First-principles data

Task: estimate the DFT (r2SCAN) result for Y₂FeAl₄Ge₂ (space group I4/mmm).
Answer: volume per atom 19 Å^3/atom

Task: estimate the DFT (r2SCAN) result for the (01-13) surface of AlSiCN (space group P3m1) (remark: may be polar).
Answer: E_surf 3.0 J/m^2

Task: estimate the DFT (r2SCAN) result for Y₃GaO₆ (space group Cmc2₁).
Answer: formation energy from the elements -3.5 eV atom⁻¹

Q: What does DFT (r2SCAN) give for LiHgPS₄ (space group I4̄)?
A: The net magnetic moment μ is 0.0 Bohr magnetons per atom.

Q: What does DFT (r2SCAN) give for Ho3AlC3 (space group Pmma) (remark: 4f moments left out)?
A: The net magnetic moment μ is 0.0 Bohr magnetons per atom.

Q: What does DFT (r2SCAN) give for CoNi₆Al (space group P4/mmm)?
A: The K_0 is 209 GPa.

Task: estimate the r2SCAN+rVV10 result for TiSn2O4 (space group Pbam) (no spin).
Answer: volume per atom 15 Å^3/atom

Q: What does hybrid DFT (HSE06) give for SrAl₂Se₄ (space group Cccm)?
A: The computed min. direct gap is 4.07 eV.

Task: estimate the DFT (PBEsol) result for TiSnSb (space group Fddd).
Answer: net magnetic moment μ 0.0 Bohr magnetons per atom

Task: estimate the DFT (r2SCAN) result for La₃Rh₂In₃ (space group C2/m).
Answer: mass density 7.68 g cm⁻³, energy above the lowest-energy combination of other phases -2 meV per atom, cohesion energy 4.53 eV atom⁻¹ and DOS at the Fermi level 0.49 per eV per atom

Task: estimate the r2SCAN+DMFT at 600 K with a fixed double counting, paramagnetic result for MgMn₆P₄ (space group P6̄m2).
Answer: band gap of the paramagnetic state from DMFT 0.0 eV and largest instantaneous local magnetic moment along one axis from DMFT 2.58 Bohr magnetons

Q: What does DFT (r2SCAN) give for Nb₅Se₄ (space group I4/m)?
A: The net magnetic moment μ is 0.0 Bohr magnetons per atom.

Q: What does DFT (r2SCAN) give for Pd6Tl2B (space group P4/mmm)?
A: The formation energy from the elements is -0.3 eV atom⁻¹.

Task: estimate the DFT (r2SCAN) result for ScNi3 (space group Pm-3m).
Answer: rigidity modulus 81 GPa and elastic modulus 208 GPa

Task: estimate the hybrid DFT (HSE06) result for lithium pyrosilicate (space group P4̄2₁m).
Answer: computed min. direct gap 6.90 eV, mass density 2.43 g cm⁻³ and energy above the lowest-energy combination of other phases 15 meV per atom

Task: estimate the hybrid DFT (HSE06) result for Cs2CaBr4 (space group I4/mmm).
Answer: computed min. direct gap 5.73 eV